DFT results

With r2SCAN+rVV10, we obtain for NbAs₂(101̄) grown on cubic CdSe(100) (remark: this method failed a lab check: work of separation) a work of interfacial separation of 0.94 J m⁻².

Calculations on P21 HfZrO4(001) [ferroelectric hafnia (100)] on R-3c RhF3(01-12) with r2SCAN+rVV10 yield a work of interfacial separation of 2.39 J m⁻², a shortest interfacial contact distance of 2.00 Å and a dipole potential step across the interface of -0.74 eV.

With r2SCAN+rVV10, we obtain for CuPd(110) on YAlO3(100) (orthorhombic perovskite structure) (remark: this method failed a lab check: a work of adhesion's change between two substrates) a work of separation (WoS) of 1.39 J m⁻², a W_adh (upper limit 2 × metal surface energy) of 1.39 J m⁻² and a Young contact angle θY of 107 deg.

With DFT-r2SCAN, we obtain for substitutional Pb on Ge or Si sites at the Ge/Si(111) interface (2D concentration of 1.95×10¹⁴ atoms per cm²) an energy on the substitutional site in the interior of Si relative to the main interface site of 0.08 eV, an energy at the substitutional site in the sixth Si atomic layer relative to the main interface site of 0.08 eV, a ΔE (substituting for Si in Si atomic layer 3, relative to the main interface site) of 0.07 eV, a relative energy (Si site in the 2nd Si atomic layer vs. main interface site) of 0.09 eV, a substitutional impurity energy in the first atomic plane of silicon, referenced to the principal interfacial site of 0.00 eV and a relative energy (Ge site in the 2nd Ge atomic layer vs. main interface site) of 0.10 eV.

With r2SCAN+rVV10 with HSE06 band edges, we obtain for SnS on In2Se3-tet a conduction band discontinuity ΔEc (positive if higher in SnS) of 1.005 eV.

Calculations on Cd on a SiGe(110) substrate with DFT-r2SCAN yield a γ_int of 0.73 J m⁻².

Calculations on TaSi₂ on a N-terminated diamond(001) substrate with r2SCAN with HSE06 band edges (remark: this method failed its lab check) yield an n-type Schottky barrier of 3.03 eV and a p-type Schottky barrier of 2.27 eV.

Calculations on the interface of MgS with ZnₓMg₁₋ₓS (x = 0.4375) (substrate: GaAs(110)) with HSE06 + spin-orbit coupling yield a conduction band discontinuity ΔEc (positive if higher in Zn₀.₄₃₇₅Mg₀.₅₆₂₅S) of -0.345 eV, a valence band discontinuity ΔEv (positive if higher in MgS) of -0.537 eV, a calculated band gap Eg of MgS of 4.532 eV and a calculated band gap Eg of Zn₀.₄₃₇₅Mg₀.₅₆₂₅S of 3.650 eV.